Computed values

Compound & System & Theory & Remark & Mean length of the stretching bonds [Å] \\
\hline
a-SiO2 with 4.1 surface OH sites per nm² & band of the symmetric Si-O stretch of O bonded to two Si (mixed with the motion of the slab's own bonds; rock of CH2 bonded to C and Si; one mode per cell) at the reacting site before the step O-H* + O-Si(nPr)Cl2* → (O)2Si(nPr)Cl* + HCl (earlier: Si(nPr)Cl3 binds at O-H and loses Cl as HCl), 1.5 nm² supercell & PBEsol & one small patch, and a learned potential made the glass & 1.642 \\